Calculated properties

We ran PBE+D3(BJ) on NbW3S4Te4 (R3m) (remark: doubtful: the cell and its end members may not have kept one structure) and found that its energy of mixing from WSTe and NbSTe in the R3m structure is -5.177 meV/atom.